DFT results

With transition-state theory on r2SCAN+rVV10, we obtain for the reaction Si-O + H2O → Si-OH + H-O of one molecule with one Si-O bond in amorphous-phase Na2Si2O5 (at one 1.57 Å bond picked for a low transition state, with the attacked Si bonded to 4 O, and the leaving O to 1 Si and 3 Na at angles of 92°, 100° and 147° to the bond) (remark: not checked against measurements; a learned potential made the glass; other bonds change too; may be several orders of magnitude too high; the search is unsure in glasses with a metal; the attacked bond doesn't fully break; no tunnelling or back reaction) a log10 of the reaction rate per bond in s⁻¹ at 25 °C, in equilibrium with the gas at 1 bar of 2.7.
Calculations on the reaction Al-O + H2O → Al-OH + H-O of one molecule with one Al-O bond in amorphous-phase Al2O3 (at one 1.95 Å bond picked as typical, with the attacked Al bonded to 5 O, and the leaving O to 3 Al at angles of 98° and 121° to the bond) with transition-state theory on r2SCAN+rVV10 (remark: not checked against measurements; a learned potential made the glass; other bonds change too; the search is unsure in glasses with a metal; rough, as the saddle's unstable mode wasn't resolved; includes a lasting rearrangement of the glass; no tunnelling or back reaction) yield a log10 of the reaction rate per bond in s⁻¹ at 400 °C, in equilibrium with the gas at 1 bar of -12.1 and a log10 of the reaction rate per bond in s⁻¹ at 900 °C, in equilibrium with the gas at 1 bar of -5.3.
Calculations on the reaction Si-H + H2O → Si-OH + H2 of one molecule with one Si-H bond in hydrogenated amorphous silicon, with 10% H (modelled as H12Si108) (at one 1.5 Å bond picked as typical, with the attacked Si bonded to 2 H and 2 Si, and the leaving H to 1 Si) with transition-state theory on r2SCAN+rVV10 (remark: not checked against measurements; a learned potential made the glass; some cells of the glass have a lower form; may be several orders of magnitude too high; no tunnelling or back reaction) yield a log10 of the reaction rate per bond in s⁻¹ at 25 °C, in equilibrium with the gas at 1 bar of -15.9.
Calculations on the reaction P-O + H2O → P-OH + H-O of one molecule with one P-O bond in glassy phosphosilicate network of composition Si32P4O74 with 0.125 P atoms per Si (at one 1.54 Å bond picked as typical, with the attacked P bonded to 4 O, and the leaving O to 1 P and 1 Si at an angle of 157° to the bond) with transition-state theory on r2SCAN+rVV10 (remark: not checked against measurements; the glass is a bond-switching model; other bonds change too; may be several orders of magnitude too high; the highest of 2 saddles; the H passes by way of another atom; a higher saddle may lie on the way; no tunnelling or back reaction) yield a log10 of the reaction rate per bond in s⁻¹ at 25 °C, in equilibrium with the gas at 1 bar of -16.8.
Calculations on the reaction Si-O + NH3 → Si-NH2 + H-O of one molecule with one Si-O bond in amorphous-phase MgSiO3 (at one 1.62 Å bond picked as typical, with the attacked Si bonded to 4 O, and the leaving O to 1 Si and 3 Mg at angles of 80°, 128° and 139° to the bond) with transition-state theory on r2SCAN+rVV10 (remark: not checked against measurements; a learned potential made the glass; other bonds change too; the search is unsure in glasses with a metal; the highest of 3 saddles; counted from a lower form of the glass; no tunnelling or back reaction) yield a log10 of the reaction rate per bond in s⁻¹ at 400 °C, in equilibrium with the gas at 1 bar of -15.3 and a log10 of the reaction rate per bond in s⁻¹ at 900 °C, in equilibrium with the gas at 1 bar of -6.9.
With transition-state theory on r2SCAN+rVV10, we obtain for the reaction Si-O + H2O → Si-OH + H-O of one molecule with one Si-O bond in amorphous-phase Al2SiO5 (at one 1.66 Å bond picked as typical, with the attacked Si bonded to 4 O, and the leaving O to 1 Si and 2 Al at angles of 106° and 116° to the bond) (remark: not checked against measurements; a learned potential made the glass; other bonds change too; may be several orders of magnitude too high; the search is unsure in glasses with a metal; the highest of 2 saddles; rough, as the saddle's unstable mode wasn't resolved; the attacked bond doesn't fully break; a higher saddle may lie on the way; no tunnelling or back reaction) a log10 of the reaction rate per bond in s⁻¹ at 25 °C, in equilibrium with the gas at 1 bar of -22.5.
With transition-state theory on r2SCAN+rVV10, we obtain for the reaction Si-O + H2O → Si-OH + H-O of one molecule with one Si-O bond in amorphous-phase CaMgSi2O6 (at one 1.91 Å bond picked for a low product, with the attacked Si bonded to 5 O, and the leaving O to 2 Si and 1 Mg at angles of 93° and 138° to the bond) (remark: not checked against measurements; a learned potential made the glass; other bonds change too; the search is unsure in glasses with a metal; the highest of 2 saddles; no tunnelling or back reaction) a log10 of the reaction rate per bond in s⁻¹ at 400 °C, in equilibrium with the gas at 1 bar of 1.8 and a log10 of the reaction rate per bond in s⁻¹ at 900 °C, in equilibrium with the gas at 1 bar of 3.0.
Calculations on the reaction Si-C + H2O → Si-OH + H-C of one molecule with one Si-C bond in a-SiBCN containing 8 at.% H (Si28B24N54C8H10 cell) (at one 1.82 Å bond picked for a low transition state, with the attacked Si bonded to 3 N and 1 C, and the leaving C to 1 B and 2 Si at angles of 106° and 133° to the bond) with transition-state theory on r2SCAN+rVV10 (remark: not checked against measurements; the glass is a bond-switching model; other bonds change too; this glass's gap and easiest reactions may be those of defects; may be several orders of magnitude too high; the attacked bond doesn't fully break; counted from a lower form of the glass; no tunnelling or back reaction) yield a log10 of the reaction rate per bond in s⁻¹ at 25 °C, in equilibrium with the gas at 1 bar of 1.9.
With transition-state theory on r2SCAN+rVV10, we obtain for the reaction Si-N + NH3 → Si-NH2 + H-N of one molecule with one Si-N bond in Si-rich a-SiN:H with 13 at.% H (Si52N56H16 model) (at one 1.71 Å bond picked as typical, with the attacked Si bonded to 1 H and 3 N, and the leaving N to 3 Si at angles of 115° and 118° to the bond) (remark: not checked against measurements; the glass is a bond-switching model; other bonds change too; may be several orders of magnitude too high; the attacked bond doesn't fully break; includes a lasting rearrangement of the glass; no tunnelling or back reaction) a log10 of the reaction rate per bond in s⁻¹ at 25 °C, in equilibrium with the gas at 1 bar of -47.1.
Calculations on the reaction Si-C + NH3 → Si-NH2 + H-C of one molecule with one Si-C bond in amorphous Si42C10O64 cell representing H-free SiOC with 9 at.% C (at one 1.97 Å bond picked as typical, with the attacked Si bonded to 3 O and 1 C, and the leaving C to 4 Si at angles of 100°, 110° and 111° to the bond) with transition-state theory on r2SCAN+rVV10 (remark: not checked against measurements; the glass is a bond-switching model; other bonds change too; rough, as the saddle's unstable mode wasn't resolved; no tunnelling or back reaction) yield a log10 of the reaction rate per bond in s⁻¹ at 400 °C, in equilibrium with the gas at 1 bar of -22.2 and a log10 of the reaction rate per bond in s⁻¹ at 900 °C, in equilibrium with the gas at 1 bar of -11.0.
With transition-state theory on r2SCAN+rVV10, we obtain for the reaction Si-O + NH3 → Si-NH2 + H-O of one molecule with one Si-O bond in amorphous Si40O70 cell representing SiOₓ at x = 1.75 (at one 1.61 Å bond picked as typical, with the attacked Si bonded to 4 O, and the leaving O to 2 Si at an angle of 142° to the bond) (remark: not checked against measurements; the glass is a bond-switching model; other bonds change too; may be several orders of magnitude too high; rough, as the saddle's unstable mode wasn't resolved; no tunnelling or back reaction) a log10 of the reaction rate per bond in s⁻¹ at 25 °C, in equilibrium with the gas at 1 bar of -23.3.
With transition-state theory on r2SCAN+rVV10, we obtain for the reaction Nb-O + H2O → Nb-OH + H-O of one molecule with one Nb-O bond in amorphous Nb2O5 (at one 1.86 Å bond picked for a low transition state and for a low product, with the attacked Nb bonded to 5 O, and the leaving O to 2 Nb at an angle of 110° to the bond) (remark: not checked against measurements; a learned potential made the glass; other bonds change too; the search is unsure in glasses with a metal; the attacked bond doesn't fully break; counted from a lower form of the glass; no tunnelling or back reaction) a log10 of the reaction rate per bond in s⁻¹ at 400 °C, in equilibrium with the gas at 1 bar of 7.6 and a log10 of the reaction rate per bond in s⁻¹ at 900 °C, in equilibrium with the gas at 1 bar of 6.5.
With transition-state theory on r2SCAN+rVV10, we obtain for the reaction Hf-O + H2 → Hf-H + H-O of one molecule with one Hf-O bond in amorphous-phase HfO2 (at one 1.91 Å bond picked for a low product, with the attacked Hf bonded to 6 O, and the leaving O to 2 Hf at an angle of 140° to the bond) (remark: not checked against measurements; a learned potential made the glass; other bonds change too; may be several orders of magnitude too high; the search is unsure in glasses with a metal; the attacked bond doesn't fully break; no tunnelling or back reaction) a log10 of the reaction rate per bond in s⁻¹ at 25 °C, in equilibrium with the gas at 1 bar of -23.4.
Calculations on the reaction La-O + H2O → La-OH + H-O of one molecule with one La-O bond in amorphous-phase LaAlO3 (at one 2.5 Å bond picked as typical, with the attacked La bonded to 8 O, and the leaving O to 1 Al and 3 La at angles of 92°, 98° and 104° to the bond) with transition-state theory on r2SCAN+rVV10 (remark: not checked against measurements; a learned potential made the glass; other bonds change too; the search is unsure in glasses with a metal; rough, as the saddle's unstable mode wasn't resolved; the attacked bond doesn't fully break; a higher saddle may lie on the way; no tunnelling or back reaction) yield a log10 of the reaction rate per bond in s⁻¹ at 400 °C, in equilibrium with the gas at 1 bar of 1.7 and a log10 of the reaction rate per bond in s⁻¹ at 900 °C, in equilibrium with the gas at 1 bar of 2.9.
Calculations on the reaction Si-C + NH3 → Si-NH2 + H-C of one molecule with one Si-C bond in a-SiOCN containing 11 at.% H (Si40O40N18C10H14 cell) (at one 1.98 Å bond picked for a low transition state and for a low product, with the attacked Si bonded to 2 O, 1 N and 1 C, and the leaving C to 2 H and 2 Si at angles of 97°, 109° and 140° to the bond) with transition-state theory on r2SCAN+rVV10 (remark: not checked against measurements; the glass is a bond-switching model; other bonds change too; may be several orders of magnitude too high; rough, as the saddle's unstable mode wasn't resolved; no tunnelling or back reaction) yield a log10 of the reaction rate per bond in s⁻¹ at 25 °C, in equilibrium with the gas at 1 bar of 0.0.
Calculations on the reaction Si-H + NH3 → Si-NH2 + H2 of one molecule with one Si-H bond in amorphous SiC:H dielectric whose H atomic fraction is 42% (represented by Si40C44H60) (at one 1.5 Å bond picked for a low product, with the attacked Si bonded to 1 H and 3 C, and the leaving H to 1 Si) with transition-state theory on r2SCAN+rVV10 (remark: not checked against measurements; the glass is a bond-switching model; other bonds change too; no tunnelling or back reaction) yield a log10 of the reaction rate per bond in s⁻¹ at 400 °C, in equilibrium with the gas at 1 bar of -7.8 and a log10 of the reaction rate per bond in s⁻¹ at 900 °C, in equilibrium with the gas at 1 bar of -2.2.
With transition-state theory on r2SCAN+rVV10, we obtain for the reaction Si-O + H2O → Si-OH + H-O of one molecule with one Si-O bond in amorphous ZrSiO4 (at one 1.64 Å bond picked for a low transition state, with the attacked Si bonded to 4 O, and the leaving O to 1 Si and 2 Zr at angles of 100° and 137° to the bond) (remark: not checked against measurements; a learned potential made the glass; other bonds change too; the search is unsure in glasses with a metal; the highest of 2 saddles; the attacked bond doesn't fully break; no tunnelling or back reaction) a log10 of the reaction rate per bond in s⁻¹ at 400 °C, in equilibrium with the gas at 1 bar of 4.4 and a log10 of the reaction rate per bond in s⁻¹ at 900 °C, in equilibrium with the gas at 1 bar of 5.0.
With transition-state theory on r2SCAN+rVV10, we obtain for the reaction Hf-N + H2O → Hf-OH + H-N of one molecule with one Hf-N bond in amorphous-phase Hf2Si2O5N2 (at one 2.08 Å bond picked for a low transition state and for a low product, with the attacked Hf bonded to 3 N and 2 O, and the leaving N to 1 Si and 2 Hf at angles of 97° and 117° to the bond) (remark: not checked against measurements; a learned potential made the glass; other bonds change too; may be several orders of magnitude too high; the search is unsure in glasses with a metal; the attacked bond doesn't fully break; no tunnelling or back reaction) a log10 of the reaction rate per bond in s⁻¹ at 25 °C, in equilibrium with the gas at 1 bar of 12.2.
With transition-state theory on r2SCAN+rVV10, we obtain for the reaction Zn-O + H2O → Zn-OH + H-O of one molecule with one Zn-O bond in amorphous-phase InGaZnO4 (at one 1.89 Å bond picked as typical, with the attacked Zn bonded to 4 O, and the leaving O to 2 Ga and 1 Zn at angles of 114° and 128° to the bond) (remark: not checked against measurements; a learned potential made the glass; other bonds change too; may be several orders of magnitude too high; the search is unsure in glasses with a metal; the attacked bond doesn't fully break; no tunnelling or back reaction) a log10 of the reaction rate per bond in s⁻¹ at 25 °C, in equilibrium with the gas at 1 bar of -14.9.
Calculations on the reaction Si-N + NH3 → Si-NH2 + H-N of one molecule with one Si-N bond in amorphous-phase Si3N4 (at one 1.74 Å bond picked as typical, with the attacked Si bonded to 4 N, and the leaving N to 3 Si at angles of 109° and 130° to the bond) with transition-state theory on r2SCAN+rVV10 (remark: not checked against measurements; a learned potential made the glass; other bonds change too; may be several orders of magnitude too high; the attacked bond doesn't fully break; a higher saddle may lie on the way; no tunnelling or back reaction) yield a log10 of the reaction rate per bond in s⁻¹ at 25 °C, in equilibrium with the gas at 1 bar of -41.6.
With transition-state theory on r2SCAN+rVV10, we obtain for the reaction B-O + NH3 → B-NH2 + H-O of one molecule with one B-O bond in amorphous Si28B6P4O75 (BPSG, 3 B : 2 P : 14 Si) (at one 1.35 Å bond picked as typical, with the attacked B bonded to 3 O, and the leaving O to 1 B and 1 Si at an angle of 149° to the bond) (remark: not checked against measurements; the glass is a bond-switching model; other bonds change too; may be several orders of magnitude too high; no tunnelling or back reaction) a log10 of the reaction rate per bond in s⁻¹ at 25 °C, in equilibrium with the gas at 1 bar of -14.0.
Calculations on the reaction Al-O + H2O → Al-OH + H-O of one molecule with one Al-O bond in amorphous Al3O3N (at one 1.85 Å bond picked for a low transition state, with the attacked Al bonded to 4 O and 1 N, and the leaving O to 3 Al at angles of 132° and 139° to the bond) with transition-state theory on r2SCAN+rVV10 (remark: not checked against measurements; a learned potential made the glass; other bonds change too; may be several orders of magnitude too high; the search is unsure in glasses with a metal; rough, as the saddle's unstable mode wasn't resolved; a higher saddle may lie on the way; no tunnelling or back reaction) yield a log10 of the reaction rate per bond in s⁻¹ at 25 °C, in equilibrium with the gas at 1 bar of 3.8.
Calculations on the reaction Si-O + H2O → Si-OH + H-O of one molecule with one Si-O bond in amorphous Zn2SiO4 (at one 1.66 Å bond picked as typical, with the attacked Si bonded to 4 O, and the leaving O to 2 Si and 1 Zn at angles of 120° and 121° to the bond) with transition-state theory on r2SCAN+rVV10 (remark: not checked against measurements; a learned potential made the glass; other bonds change too; the search is unsure in glasses with a metal; the highest of 2 saddles; rough, as the saddle's unstable mode wasn't resolved; includes a lasting rearrangement of the glass; no tunnelling or back reaction) yield a log10 of the reaction rate per bond in s⁻¹ at 400 °C, in equilibrium with the gas at 1 bar of -7.1 and a log10 of the reaction rate per bond in s⁻¹ at 900 °C, in equilibrium with the gas at 1 bar of -2.2.
With transition-state theory on r2SCAN+rVV10, we obtain for the reaction Si-OH + NH3 → Si-NH2 + H2O of one molecule with one Si-OH bond in amorphous SiO2 with one OH group to six Si (modelled as Si36O75H6) (at one 1.61 Å bond picked for a low transition state, with the attacked Si bonded to 4 O, and the leaving O to 1 H and 1 Si at an angle of 125° to the bond) (remark: not checked against measurements; the glass is a bond-switching model; other bonds change too; rough, as the saddle's unstable mode wasn't resolved; no tunnelling or back reaction) a log10 of the reaction rate per bond in s⁻¹ at 400 °C, in equilibrium with the gas at 1 bar of -3.3 and a log10 of the reaction rate per bond in s⁻¹ at 900 °C, in equilibrium with the gas at 1 bar of 0.1.
Calculations on the reaction Ge-O + H2O → Ge-OH + H-O of one molecule with one Ge-O bond in amorphous-phase GeO2 (at one 1.75 Å bond picked as typical, with the attacked Ge bonded to 4 O, and the leaving O to 2 Ge at an angle of 122° to the bond) with transition-state theory on r2SCAN+rVV10 (remark: not checked against measurements; a learned potential made the glass; other bonds change too; the attacked bond doesn't fully break; no tunnelling or back reaction) yield a log10 of the reaction rate per bond in s⁻¹ at 400 °C, in equilibrium with the gas at 1 bar of -0.9 and a log10 of the reaction rate per bond in s⁻¹ at 900 °C, in equilibrium with the gas at 1 bar of 1.6.
With transition-state theory on r2SCAN+rVV10, we obtain for the reaction Si-O + NH3 → Si-NH2 + H-O of one molecule with one Si-O bond in ordinary-density a-SiO2 constructed with a bond-switching algorithm (at one 1.61 Å bond picked as typical, with the attacked Si bonded to 4 O, and the leaving O to 2 Si at an angle of 146° to the bond) (remark: not checked against measurements; the glass is a bond-switching model; other bonds change too; no tunnelling or back reaction) a log10 of the reaction rate per bond in s⁻¹ at 400 °C, in equilibrium with the gas at 1 bar of -9.0 and a log10 of the reaction rate per bond in s⁻¹ at 900 °C, in equilibrium with the gas at 1 bar of -3.0.